| Formula | Symmetry | Case | Functional | Result |
|---|---|---|---|---|
| calcium dihydride | No. 129 | 16 GPa | PET-MAD-S 1.6+D3(BJ) (machine-learned potential) | enthalpy difference with respect to the P42/mnm structure -357.3 meV/atom |
| IKMgNiO$_6$ | No. 149 | +2.4% isotropic strain within the (0001) plane | PBEsol+U | net magnetization 0.20 μB per atom |